{"formula": "ordered In0.75Ga0.25Sb", "sg": "R3m, no. 160", "xc": "PET-OMAD-S (machine-learned potential)", "ΔHf [eV/atom]": -0.1}
{"formula": "AlP3N4", "sg": "Pmm2", "xc": "DFT-LDA", "ΔHf [eV/atom]": -0.1}
{"formula": "RuPtAgAl", "sg": "F-43m", "xc": "GGA-PBEsol", "ΔHf [eV/atom]": -0.1}
{"formula": "PtSeTe", "sg": "P-3m1, no. 164", "case": "ordering with P-3m1 symmetry, 25% of pairs unlike", "xc": "r2SCAN+D3(BJ)", "ΔHf [eV/atom]": -0.4}
{"formula": "GeSc4Te7", "sg": "P-3m1, no. 164", "xc": "DFT-LDA", "remark": "doubtful: it includes the strain energy of another functional's geometry", "ΔHf [eV/atom]": -1.0}
{"formula": "MoSi2-type Hf2Cu", "sg": "I4/mmm, no. 139", "xc": "GGA-PBE", "remark": "doubtful: it includes the strain energy of another functional's geometry", "ΔHf [eV/atom]": -0.2}
{"formula": "AgAu4Sb", "sg": "P-6m2, no. 187", "xc": "BLYP", "ΔHf [eV/atom]": 0.1}
{"formula": "Al2NP", "sg": "R3m", "xc": "PET-OMat-S (machine-learned potential)", "ΔHf [eV/atom]": -0.7}
{"formula": "Li2AgIn", "sg": "F-43m, no. 216", "xc": "GGA-PBEsol", "ΔHf [eV/atom]": -0.3}
{"formula": "MgCdIn4O8", "sg": "F-43m, no. 216", "xc": "r2SCAN+rVV10", "remark": "doubtful: it includes the strain energy of another functional's geometry", "ΔHf [eV/atom]": -2.0}
{"formula": "AgNi4In", "sg": "P-6m2, no. 187", "xc": "GGA-PBEsol", "ΔHf [eV/atom]": 0.2}
{"formula": "ZrCrN2", "sg": "R-3m, no. 166", "xc": "DFT-LDA", "ΔHf [eV/atom]": -1.4}
{"formula": "thallium tetrafluoroaluminate", "sg": "C2/c, no. 15", "xc": "rSCAN", "remark": "doubtful: it includes the strain energy of another functional's geometry", "ΔHf [eV/atom]": -3.3}
{"formula": "zirconium(IV) sulfide", "sg": "I41/amd, no. 141", "lab value": "ZrS2 (hexagonal, P-3m1): formation enthalpy -577.4 kJ/mol (298 K)", "xc": "PBE+D3(BJ)", "ΔHf [eV/atom]": -1.6}
{"formula": "ZrGe2SiO8", "sg": "C2/m, no. 12", "xc": "GGA-PBE", "remark": "doubtful: it includes the strain energy of another functional's geometry", "ΔHf [eV/atom]": -2.2}
{"formula": "caesium aluminium molybdate", "sg": "P-3m1, no. 164", "xc": "GGA-PBEsol", "ΔHf [eV/atom]": -2.4}
{"formula": "ZrReS3Te", "sg": "P3m1, no. 156", "xc": "SevenNet-0 (machine-learned potential)", "remark": "doubtful: it includes the strain energy of another functional's geometry", "ΔHf [eV/atom]": -0.6}
{"formula": "Sr2TiSnO6", "sg": "I4/m, no. 87", "xc": "SevenNet-0 (machine-learned potential)", "ΔHf [eV/atom]": -2.7}
{"formula": "Mg3Zn2Cd3S8", "sg": "Pm, no. 6", "xc": "GGA-PBE", "remark": "doubtful: it includes the strain energy of another functional's geometry", "ΔHf [eV/atom]": -1.0}
{"formula": "Mg2Ni3P", "sg": "R-3m, no. 166", "xc": "GGA-PBE", "ΔHf [eV/atom]": -0.5}
{"formula": "Al2TaVO8", "sg": "Cm, no. 8", "xc": "r2SCAN+rVV10", "remark": "doubtful: it includes the strain energy of another functional's geometry", "ΔHf [eV/atom]": -3.0}
{"formula": "Mn5Ni8Sn3", "sg": "R-3m, no. 166", "xc": "GGA-PBE", "ΔHf [eV/atom]": -0.1}
{"formula": "InCuO", "sg": "Cmme", "xc": "GGA-PBE", "ΔHf [eV/atom]": -0.5}
{"formula": "yttrium mononitride", "sg": "P4/nmm, no. 129", "lab value": "YN (fcc, Fm-3m): formation enthalpy -71.5 kcal/mol (298 K)", "xc": "GGA-PBEsol", "ΔHf [eV/atom]": -1.4}